Simulation summary

With r2SCAN+rVV10, we obtain for Ni2Ge(001)/LiC(101) a minimum interfacial distance of 1.86 Å and a potential step due to the interface dipole of 1.98 eV. With r2SCAN+rVV10, we obtain for Pb(100)/SiS2(010) a minimum interfacial distance of 3.55 Å and a potential step due to the interface dipole of 0.0946 eV. Calculations on CuAl(001)/BaWO4(001) with r2SCAN+rVV10 yield a minimum interfacial distance of 1.84 Å and a potential step due to the interface dipole of 1.15 eV. Calculations on V(110)/Y2O3(110) with r2SCAN+rVV10 yield a minimum interfacial distance of 1.88 Å and a potential step due to the interface dipole of 3.40 eV. Calculations on Fm-3m Al(110) on Pnma BaCu2Se2(100), fit 2 with r2SCAN+rVV10 yield a minimum interfacial distance of 2.36 Å and a potential step due to the interface dipole of -0.160 eV. With r2SCAN+rVV10, we obtain for Mo3B2(100)/TlBr(110) a minimum interfacial distance of 2.54 Å and a potential step due to the interface dipole of -0.102 eV. With r2SCAN+rVV10, we obtain for HoAs(100)/CaS(100) a minimum interfacial distance of 2.85 Å and a potential step due to the interface dipole of 0.922 eV. Calculations on monoclinic MoO2(010)/rhombohedral Al2O3(0001) with r2SCAN+rVV10 yield a minimum interfacial distance of 1.86 Å and a potential step due to the interface dipole of 0.174 eV. With r2SCAN+rVV10, we obtain for Cu(111)/Cs2P3(111) a minimum interfacial distance of 2.29 Å and a potential step due to the interface dipole of 2.86 eV. With r2SCAN+rVV10, we obtain for Fe3Si(111)/NiCl2(0001) a minimum interfacial distance of 2.34 Å and a potential step due to the interface dipole of -1.26 eV. Calculations on Al(111)/Cs2O(0001) with r2SCAN+rVV10 yield a minimum interfacial distance of 3.82 Å and a potential step due to the interface dipole of 2.41 eV. With r2SCAN+rVV10, we obtain for Ti3AlN(100)/AlInAs2(001) [zincblende (100)] a minimum interfacial distance of 2.73 Å and a potential step due to the interface dipole of -0.278 eV. Calculations on Im-3m Ta(100) on Pnma SrY2O4(001) with r2SCAN+rVV10 yield a minimum interfacial distance of 2.01 Å and a potential step due to the interface dipole of 1.97 eV. Calculations on FeNi3(110)/BaSnO3(110) with r2SCAN+rVV10 yield a minimum interfacial distance of 1.89 Å and a potential step due to the interface dipole of 0.182 eV. Calculations on TiSi(110)/HfSe3(10-1), coincidence cell 2 with r2SCAN+rVV10 yield a minimum interfacial distance of 2.31 Å and a potential step due to the interface dipole of -0.966 eV. Calculations on Pd(111)/cubic CdS(111)A with r2SCAN+rVV10 yield a minimum interfacial distance of 2.20 Å and a potential step due to the interface dipole of -0.203 eV. Calculations on P63/mmc Ti2AlC(0001) on F-43m BN(100), fit 2 with r2SCAN+rVV10 yield a minimum interfacial distance of 1.94 Å and a potential step due to the interface dipole of -2.07 eV. Calculations on MgPd(110)/SrSiO3(100), coincidence cell 3 with r2SCAN+rVV10 yield a minimum interfacial distance of 2.00 Å and a potential step due to the interface dipole of 1.92 eV. With r2SCAN+rVV10, we obtain for ScPt3(100)/Pb2ZrTiO6(110) [perovskite (100)] a minimum interfacial distance of 2.00 Å and a potential step due to the interface dipole of 1.52 eV. Calculations on Pm-3m MgPd(100) on Pbcn Rh2S3(100) with r2SCAN+rVV10 yield a minimum interfacial distance of 2.45 Å and a potential step due to the interface dipole of -1.48 eV. Calculations on P63/mmc Tb(10-10) on I-42d SiO2(110) with r2SCAN+rVV10 yield a minimum interfacial distance of 2.20 Å. With r2SCAN+rVV10, we obtain for LuS(100)/Ga2AsP(100) [zincblende (110)] a minimum interfacial distance of 2.75 Å and a potential step due to the interface dipole of -2.44 eV. Calculations on Ni3N(10-11)/As2Se3(010) with r2SCAN+rVV10 yield a minimum interfacial distance of 2.24 Å and a potential step due to the interface dipole of -0.269 eV. With r2SCAN+rVV10, we obtain for Pt3Ge2(100)/BeSe(110), coincidence cell 3 a minimum interfacial distance of 2.29 Å and a potential step due to the interface dipole of 0.337 eV.